First-principles data

Task: estimate the ωB97M-V//ωB97X-D3(BJ) result for the gas-phase dissociative electron attachment e⁻ + AlMe(SiH3) → Al(SiH3)⁻ + CH3 (remark: not checked against measurements).
Answer: thermochemical onset at 0 K 1.40 eV

Q: What does r2SCAN-D4//ωB97X-D3(BJ) give for the gas-phase ion-pair formation e⁻ + HNsBu2 → CH3CHNHCH(CH3)CH2CH3⁺ + C2H5⁻ + e⁻ (parent molecule: di-sec-butylamine) (remark: not checked against measurements)?
A: The thermochemical onset at 0 K is 8.54 eV.

Q: What does CCSD(T)//ωB97X-D3(BJ) give for dissociative electron attachment to gas-phase InCl$_{3}$ yielding InCl$_{2}$⁻ + Cl (remark: not checked against measurements)?
A: The thermochemical onset at 0 K is 0.32 eV.

Q: What does ωB97M-V//ωB97X-D3(BJ) give for the appearance of Br⁺ from gaseous SnClBr$_{3}$ under electron impact (co-products: SnClBr$_{2}$ + 2 e⁻) (remark: not checked against measurements)?
A: The thermochemical onset at 0 K is 14.61 eV.

Task: estimate the B2GP-PLYP-D3(BJ)//ωB97X-D3(BJ) result for the reaction SiHF$_{3}$(g) + e⁻ → SiHF$_{2}$⁺(g) + F⁻(g) + e⁻ (remark: not checked against measurements).
Answer: thermochemical onset at 0 K 11.94 eV

Q: What does B2GP-PLYP-D3(BJ)//ωB97X-D3(BJ) give for the gas-phase dissociative ionization e⁻ + WF6(SMe2) → WF6⁺ + Me2S + 2 e⁻ (remark: not checked against measurements)?
A: The thermochemical onset at 0 K is 13.99 eV.

Task: estimate the B2GP-PLYP-D3(BJ)//ωB97X-D3(BJ) result for the gas-phase dissociative ionization e⁻ + TiCl(OMe)3 → TiCl(OMe)2⁺ + OCH3 + 2 e⁻ (remark: not checked against measurements).
Answer: thermochemical onset at 0 K 11.31 eV

Task: estimate the PBE0-D3(BJ)//ωB97X-D3(BJ) result for dissociative electron attachment to gas-phase MoCl$_{5}$(NCO) yielding Cl⁻ and MoCl$_{4}$(NCO) (remark: not checked against measurements).
Answer: thermochemical onset at 0 K -2.11 eV